Crystal & Symmetry & Case & Method & Remark & Result \\
\hline
fluorinated bixbyite Y2O3(111), with 3.1 F per nm² & - & reaction Y* + 3 F* + TMEDA(g) → Y vacancy + YF3(TMEDA)(g) (TMEDA = tetramethylethylenediamine) at a top Y atom (originally bonded to 3 O and 3 F), 1.94 nm² cell & HSE06-D3(BJ)//r2SCAN+rVV10 & not checked against measurements & overall reaction energy per atom removed 6.33 eV \\
amorphous In-Ga-Zn oxide (In:Ga:Zn = 3:1:1) & - & In atom (bonded to 6 O; 2.11 Å from the defect) at an O vacancy (charge +2; the missing O was bonded to 2 In and 1 Ga; nearest metals Ga at 1.7 Å, In at 2.1 Å, In at 2.3 Å, In at 3.2 Å and Ga at 3.3 Å) & HSE06 on r2SCAN geometries & such values missed their lab check, which had only other elements; a learned potential made the glass & indium-115 quadrupolar coupling C_Q -199 MHz \\
amorphous gallium zinc oxide with an atomic Ga:Zn ratio of 5:1 & - & Ga atom (bonded to 5 O; 3.66 Å from the defect) at an O vacancy (charge 0; the missing O was bonded to 3 Ga; nearest metals Ga at 1.5 Å, Ga at 1.6 Å, Ga at 2.1 Å, Ga at 3.6 Å and Ga at 3.7 Å) & LAK on r2SCAN geometries & such values missed their lab check; a learned potential made the glass & gallium-71 quadrupolar coupling C_Q 12.8 MHz \\
wurtzite GaN & P63mc & Ge on Ga's site next to a vacancy of Ga, net spin 2 μB at charge 0 and 1 μB at charge -1 & HISS + one-dimensional multiphonon theory with HSE06 coupling & from an extrapolated curve; other routes probably dominate; such values missed their lab check badly, and real capture can be far faster & direct MPE hole capture cross section at 300 K (initial charge -1) 1.1e-18 cm² \\
reaction SeCl(NiPr2)(g) → SeCl(g) + NiPr2(g) & - & - & PBE0-D3(BJ)//ωB97X-D3(BJ) & not checked against measurements & BDE(0 K) 2.29 eV \\
cubic Mo & Im-3m, no. 229 & Ta_Mo + N_i defect complex, separated by 2.19 Å, 4 host atoms adjacent to both, 5 Mo around N, 108-site supercell & DFT (r2SCAN) & - & change in relaxation volume upon pair formation -0.1 Å³; maximum host-atom displacement 0.36 angstrom; net Bader charge of tantalum 0.79 e; shortest tantalum-molybdenum distance 2.77 angstrom; Ta off-site displacement 0.07 angstrom; net Bader charge of nitrogen -1.55 e \\
H loss from cyclic C(CH2CH3)CH2CH2CH2CH2* to cyclic C(CH2CH3)CH2CH2CH2CH* and adsorbed H on Al-terminated Ni2Al3(10-11) & - & - & rev-vdW-DF2 & not checked against measurements & reaction energy with each species adsorbed separately -0.36 eV \\
orthorhombic NiSi & Pnma, no. 62 & iodine trapped by the silicon vacancy, I coordination: 6 Ni + 3 Si & DFT (r2SCAN) & - & net Bader charge of iodine -0.01 e; QTAIM atomic basin volume of I 19.2 Å³ \\